r²SCAN+rVV10 predicts that the 121Sb Mössbauer spectrum of Ba2ZnSbTe5 [Cmc21] has an isomer shift at Sb nuclei (InSb standard) of -4.80 mm/s, an eQV_zz(Sb) of 1.91 mm/s, a principal component of the electric field gradient at the antimony site of -4.37 ×10²¹ V/m² and an asymmetry parameter of the electric field gradient at Sb of 0.09. r2SCAN meta-GGA gives LaVB<sub>4</sub> [P6/mmm] an average volume of lanthanum atoms by Bader partitioning of 18.2 Å3, an average volume of vanadium atoms by Bader partitioning of 8.3 Å3 and an average volume of boron atoms by Bader partitioning of 9.0 Å3. r2SCAN meta-GGA predicts that ordered Sr<sub>0.5</sub>Ca<sub>0.5</sub>RuO<sub>3</sub> [Pmc2<sub>1</sub>] has a plasma frequency of 2.57 eV, an rms Fermi velocity ⟨v_F²⟩^(1/2) of 3.23 ×10⁵ m/s, a ρλ of 25.7 ×10⁻¹⁶ Ω m², a minimum unscreened plasma frequency of 2.46 eV, a largest intraband plasma frequency of 2.68 eV and a ρλ along the most favorable axis of 24.0 ×10⁻¹⁶ Ω m². r²SCAN+rVV10 gives NiVTe<sub>2</sub> [Cmce] a Ni 3d PDOS at E<sub>F</sub> (states/eV/Ni atom) of 0.31, a V 3d PDOS at E<sub>F</sub> (states/eV/V atom) of 0.42, a Te 5s PDOS at E<sub>F</sub> (states/eV/Te atom) of 0.004 and a Te 5p PDOS at E<sub>F</sub> (states/eV/Te atom) of 0.15.